formula & symmetry & case & theory & remark & result \\
\hline
triclinic SAt & #2 & - & r2SCAN+D3(BJ) & without LO-TO splitting & highest zone-center phonon 462 cm⁻¹ \\
cubic CdPtSn & #216 & - & MS-PBEl & - & volume 21.6 Å³ per atom \\
tetragonal CsLi2TeBr & #107 & - & r2SCAN0 & - & theoretical band gap 4.47 eV \\
trigonal Ti2PtS4Se2 & #156 & on the lattice of Hf2PtS4Se2 & HSE06+D3(BJ) & - & lowest optical phonon at the zone centre (negative if imaginary) 25.14 cm⁻¹ \\
orthorhombic Ca2Au & #64 & - & PBEsol & - & volume 32.7 Å³ per atom \\
tetragonal Na2ScCl5 & #123 & - & WC & - & theoretical smallest direct gap 3.111 eV \\
rhombohedral Sc2InYN4 & #166 & - & PBEsol & - & electron effective mass 0.38 electron masses \\
trigonal ordered CsLaS0.5Se1.5 & #156 & -0.75% biaxial strain in the (0001) plane & WC & - & theoretical band gap 2.07 eV \\
orthorhombic ordered Mg0.25Cd0.5Zn0.25Te & #25 & - & PBEsol+D3(BJ) & doubtful: it includes the strain energy of another functional's geometry & formation energy -0.37 eV per atom \\
MgCd3Te4 & Amm2 & - & HSE06 & - & theoretical band gap 1.88 eV \\
orthorhombic SrAlAuS3 & #63 & - & DD-r2SCANH+SOC & - & theoretical band gap 2.72 eV \\
monoclinic CrCuTe4 & #10 & - & HSEsol & - & magnetic moment 0.51 μB per atom \\
monoclinic BaSrAg2S2Se & #8 & - & HSE12 & - & theoretical band gap 2.20 eV \\
Ge3Al5 & Cmmm & - & PET-OMAD-S (machine-learned potential) & - & shear modulus (Hill average) 11.03 GPa; Young's modulus (Hill average) 31.48 GPa; Poisson's ratio (Hill average) 0.426; longitudinal speed of sound in a polycrystal 4.460 km/s; transverse speed of sound in a polycrystal 1.598 km/s; elastic Debye temperature 210.4 K \\
beta-Ga2O3 & C2/m & +3% biaxial strain in the (010) plane & PET-OMAD-S (machine-learned potential) & - & energy relative to the unstrained cell 19.59 meV/atom; mean in-plane stress, positive in tension 9.432 GPa \\
trigonal Hf2TiSe3Te3 & #156 & at 0.5 GPa & TM & - & density of states within about 0.2 eV of the Fermi level 0.271 states/eV per atom \\